Simulation summary

- ordered YGa1.5Al1.5 (No. 166), (0001)-oriented surface, thickness t = 9.3 Å: r2SCAN mean distance to the nearest neighbour 2.809 Å, distance between the film's outermost nuclei 6.818 Å, shortest distance between two atoms 2.737 Å
- Ba2HfOS3 (No. 71), (010)-oriented surface, thickness t = 5.0 Å: HSE06 mean distance to the nearest neighbour 2.505 Å, distance between the film's outermost nuclei 3.603 Å, shortest distance between two atoms 2.066 Å
- ordered Mg0.4Zn0.6Te (No. 119), (100)-oriented surface, thickness t = 4.4 Å: HSE06 mean distance to the nearest neighbour 2.614 Å, distance between the film's outermost nuclei 2.921 Å, shortest distance between two atoms 2.572 Å
- BaCoNiP2, (100) film, about 8 Å thick, with Ca for the outermost Ba: PBEsol mean distance to the nearest neighbour 2.335 Å, height between the outermost atoms 5.972 Å, distance from a replaced site to the nearest atom of the rest of the film 2.993 Å
- La2Se3 (No. 11), (110)-oriented surface, thickness t = 11.3 Å: HSE06 mean distance to the nearest neighbour 2.905 Å, distance between the film's outermost nuclei 10.64 Å, shortest distance between two atoms 2.844 Å
- Ag2V3S6Se (No. 189), (10-10)-oriented surface, thickness t = 4.7 Å: r2SCAN mean distance to the nearest neighbour 2.297 Å, distance between the film's outermost nuclei 3.616 Å, shortest distance between two atoms 2.164 Å
- MgLa2P2, (100) film, slab thickness of about 12 Å, indexed in the ordered cell, La atoms nearest the surface replaced with Sc: PBEsol mean distance to the nearest neighbour 2.640 Å, height between the outermost atoms 9.151 Å, distance from a replaced site to the nearest atom of the rest of the film 2.595 Å
- ZnInAsTe (No. 160), (11-20)-oriented surface, thickness t = 6.4 Å: HSE06 mean distance to the nearest neighbour 2.536 Å, distance between the film's outermost nuclei 4.829 Å, shortest distance between two atoms 2.420 Å
- PtNiSb4 (P2/m), (110) surface, 12.6 Å film: r2SCAN mean distance to the nearest neighbour 2.525 Å, distance between the film's outermost nuclei 10.66 Å, shortest distance between two atoms 2.440 Å
- TaNiSi (No. 166), (11-20)-oriented surface, thickness t = 3.9 Å: r2SCAN mean distance to the nearest neighbour 2.333 Å, distance between the film's outermost nuclei 1.988 Å, shortest distance between two atoms 2.320 Å
- AgBS2 (C2/c), (001) surface, 6.9 Å film: r2SCAN mean distance to the nearest neighbour 1.964 Å, distance between the film's outermost nuclei 6.094 Å, shortest distance between two atoms 1.735 Å
- Ca5Pd4Ag (P4/mmm), (101) surface, 13.7 Å film: r2SCAN mean distance to the nearest neighbour 2.928 Å, distance between the film's outermost nuclei 12.97 Å, shortest distance between two atoms 2.793 Å
- VW2Si6 (I4/mmm), (110) surface, 6.7 Å film: r2SCAN mean distance to the nearest neighbour 2.515 Å, distance between the film's outermost nuclei 4.693 Å, shortest distance between two atoms 2.471 Å
- beta-Sr2GeN2, (110)-oriented surface, thickness t = 4.8 Å: r2SCAN mean distance to the nearest neighbour 2.099 Å, distance between the film's outermost nuclei 4.624 Å, shortest distance between two atoms 1.812 Å
- Hf2ZrNbN4 (No. 187), (11-20)-oriented surface, thickness t = 6.2 Å: r2SCAN mean distance to the nearest neighbour 2.109 Å, distance between the film's outermost nuclei 4.712 Å, shortest distance between two atoms 1.983 Å
- RbSb (P21/c), (010) surface, 10.7 Å film: r2SCAN mean distance to the nearest neighbour 3.251 Å, distance between the film's outermost nuclei 9.652 Å, shortest distance between two atoms 2.746 Å
- K2LiScCl6 (No. 87), (100)-oriented surface, thickness t = 13.8 Å: HSE06 mean distance to the nearest neighbour 2.553 Å, distance between the film's outermost nuclei 13.40 Å, shortest distance between two atoms 2.215 Å
- Zr4GaPN2 (No. 187), (11-20)-oriented surface, thickness t = 8.3 Å: r2SCAN mean distance to the nearest neighbour 2.302 Å, distance between the film's outermost nuclei 7.302 Å, shortest distance between two atoms 2.132 Å
- Fe2CoPt3, (010) film, approximately 11 Å in thickness, {110}-oriented in the parent tetragonal frame, manganese in place of the outermost iron: PBEsol mean distance to the nearest neighbour 2.601 Å, height between the outermost atoms 9.709 Å, distance from a replaced site to the nearest atom of the rest of the film 2.687 Å
- Ga2AlBAs4 (No. 160), (11-20)-oriented surface, thickness t = 5.8 Å: HSE06 mean distance to the nearest neighbour 2.256 Å, distance between the film's outermost nuclei 4.622 Å, shortest distance between two atoms 1.750 Å
- Fe2Pt3 (No. 43), (100)-oriented surface, thickness t = 6.9 Å: r2SCAN mean distance to the nearest neighbour 2.562 Å, distance between the film's outermost nuclei 4.556 Å, shortest distance between two atoms 2.534 Å
- CoGa2 (No. 139), (100)-oriented surface, thickness t = 5.9 Å: r2SCAN mean distance to the nearest neighbour 2.386 Å, distance between the film's outermost nuclei 4.671 Å, shortest distance between two atoms 2.331 Å
- SrTiF6 (No. 225), (110)-oriented surface, thickness t = 9.1 Å: HSE06 mean distance to the nearest neighbour 1.925 Å, distance between the film's outermost nuclei 8.591 Å, shortest distance between two atoms 1.777 Å
- CoCu3Al4 (No. 123), (110)-oriented surface, thickness t = 8.2 Å: r2SCAN mean distance to the nearest neighbour 2.503 Å, distance between the film's outermost nuclei 6.332 Å, shortest distance between two atoms 2.431 Å
- Fe3Pt (I4/mmm), (100) surface, 5.5 Å film: PBEsol mean distance to the nearest neighbour 2.517 Å, distance between the film's outermost nuclei 3.762 Å, shortest distance between two atoms 2.480 Å
- Mg2HfGa5 (No. 139), (100)-oriented surface, thickness t = 10.0 Å: r2SCAN mean distance to the nearest neighbour 2.850 Å, distance between the film's outermost nuclei 8.810 Å, shortest distance between two atoms 2.746 Å
- CoOsF6 (No. 148), (11-20)-oriented surface, thickness t = 10.4 Å: r2SCAN mean distance to the nearest neighbour 1.912 Å, distance between the film's outermost nuclei 10.34 Å, shortest distance between two atoms 1.798 Å
- HfZr2C3 (P-3m1), (10-10) surface, 14.2 Å film: r2SCAN mean distance to the nearest neighbour 2.239 Å, distance between the film's outermost nuclei 13.04 Å, shortest distance between two atoms 2.137 Å
- ZrTiCoPd (No. 99), (110)-oriented surface, thickness t = 8.3 Å: r2SCAN mean distance to the nearest neighbour 2.517 Å, distance between the film's outermost nuclei 6.454 Å, shortest distance between two atoms 2.316 Å
- Ca2BiAs (No. 123), (110)-oriented surface, thickness t = 5.0 Å: r2SCAN mean distance to the nearest neighbour 3.026 Å, distance between the film's outermost nuclei 2.949 Å, shortest distance between two atoms 3.011 Å
- Ag2TeI6 (P-31m), sheet, 2 layers: HSE06+D3 mean distance to the nearest neighbour 2.959 Å, height between the outermost atoms 10.52 Å, mean spacing of the layers 7.049 Å
- Hf6N5 (No. 12), (110)-oriented surface, thickness t = 13.7 Å: r2SCAN mean distance to the nearest neighbour 2.173 Å, distance between the film's outermost nuclei 12.73 Å, shortest distance between two atoms 2.076 Å